Calculated properties

With HSE06, we obtain for LaTiO3 in Imma (on the lattice of LaGaO3) an average DOS within approximately ±0.2 eV of the Fermi level of 0.337 states/eV per atom.

With CAM-B3LYP, we obtain for Hg3SSe2 in No. 156 (-2% axial strain in the [0001] direction) a calculated direct band gap of 2.284 eV.

With PET-OMat-S (machine-learned potential), we obtain for PuRu in No. 221 (+1.6% axial strain in the [110] direction) (remark: without LO-TO splitting) a maximum zone-center phonon frequency (no LO-TO splitting) of 119 1/cm.

Calculations on InGa6N7 in No. 160 with MACE-MPA-0 (machine-learned potential) yield a ΔHf of -0.4 eV atom⁻¹.

With MACE-MPA-0 (machine-learned potential), we obtain for Fe2CoNi in No. 123 an incompressibility of 181 GPa.

With Stillinger-Weber (force field), we obtain for CdHgSSe in No. 46 (under biaxial strain of +2% in the (001) plane) a cell volume per atom of 27 Å³/atom.

With r²SCAN, we obtain for La2Mo2C3 in No. 12 (under biaxial strain of +1.5% in the (100) plane) a cell volume per atom of 17 Å³/atom.

With HSE06, we obtain for Mg3TeSe2 in No. 71 (under biaxial strain of +1% in the (010) plane) an average electron effective mass of 0.26 m_0.

With r²SCAN, we obtain for CuAgGaBO4 in No. 82 a density ρ of 6.273 g/cc, a mean nearest-neighbor separation of 1.725 angstrom, an a of 4.776 angstrom, a c-axis lattice parameter of 7.333 angstrom and a mean distance between the copper site and the 4 closest atoms of 2.145 angstrom.

With PBEsol+DMFT, we obtain for Rh5Au in No. 123 a maximum PM-phase persistent d-shell moment of 0.177 μB, a max. instantaneous d moment of 1.328 μB and a mass enhancement factor of 1.237.

With Stillinger-Weber (force field), we obtain for Cd3Hg2Zn3S8 in No. 156 (under uniaxial strain of -1.5% in the [0001] direction, other dimensions fixed) a total energy per atom referenced to zero strain of 2.193 meV per atom and a uniaxial normal stress (compression negative) of -2.085 GPa.

With r²SCAN, we obtain for Zr6In2N in No. 123 (+0.5% axial strain in the [110] direction) an a of 4.501 angstrom, a c-axis lattice parameter of 8.969 angstrom, a density ρ of 7.230 g/cc, a mean nearest-neighbor separation of 2.663 angstrom, a shortest Zr–neighbor distance in the first coordination shell of 2.250 angstrom and a distance from Zr to its farthest first-shell neighbor of 3.192 angstrom.